Computed values

Crystal, Space group, Case, Theory, Remark, Result
RbAgO2 (rubidium silver oxide), #63, "(100) surface plane, 9.3 Å film", PBEsol, -, calculated direct band gap 1.046 eV
Ta2W3 intermetallic, #123, "(101) surface plane, 12.5 Å film", PBEsol, -, surface formation energy 3.91 J m-2
HfTa6Mo2 intermetallic, #12, "(100) surface plane, 9.8 Å film", PBEsol, -, surface formation energy 3.27 J m-2
Fr2ZnCdAs2 (francium zinc cadmium arsenide), #38, -, PBEsol, -, lattice parameter a 11.76 Å; lattice parameter b 4.423 Å; c-axis length 7.617 Å; mass density 6.486 g cm⁻³; mean nearest-neighbour distance 2.978 Å; average distance from As to its 3 nearest neighbors 2.546 Å
Sr2PbO4-type Cd2SnO4, -, "neutral O vacancy defect (5-fold site), 28-atom cell, from the pure elements", r2SCAN+D3(BJ)-ATM, -, ΔEf 3.96 eV
CoPdSi (cobalt palladium silicide), #129, "Al atom occupying a Si lattice site, 1 in 8", MACE-MPA-0 (machine-learned potential), -, ΔE_sub 0.55 eV
Sn2STe, #26, -, PBEsol, -, bulk modulus B 33 GPa
YScRhPt, P4mm, "(110) surface, 7.0 Å film", r2SCAN+SOC, -, E_vac − EF 3.68 eV
BaCu8P4 (barium copper phosphide), #2, "(100) surface plane, 10.1 Å film", HSE06, -, calculated band gap 0.00 eV
SnGe8C, #8, "Al atom occupying a Ge lattice site (site 4 of 8), 1 in 24", r2SCAN, -, mean density of states in a window of roughly ±0.4 eV centred on EF 0.115 states/eV per atom
Hf5ZrFe8In2 intermetallic, #12, -, HSE06, -, formation energy per atom 0.28 eV atom⁻¹
RhZn7 intermetallic, #225, "neutral Zn vacancy defect (next to 2 Rh and 10 Zn), 32-atom cell, Rh-rich", vdW-DF-cx, doubtful: it includes the strain energy of another functional's geometry, ΔEf 1.13 eV